Simulation summary

When an added Zr atom in ZrAl (Cmcm) (having taken the site of one Al, which it pushed off) is calculated with r²SCAN + dilute-defect thermodynamics (remark: not checked against measurements; may depend on the cell's size), the effective E_f of the defect in stoichiometric material at low T is 3.65 eV.